CuCl₂(001), top Cu atom (originally bonded to 4 Cl) carrying 2 NH2 (the surface has 2 Cl fewer), 1.67 nm^2 surface supercell / r2SCAN+rVV10 (remark: a lower magnetic state may exist; another spin state is close in energy; its electronic state is in doubt) / Bader charge of the Cu atom 1.03 e / total Bader charge of the ligands -0.67 e / outward displacement of the Cu atom -0.04 Å / length of the Cu atom's shortest bond to the surface 2.32 Å / number of the Cu atom's remaining bonds to the surface 2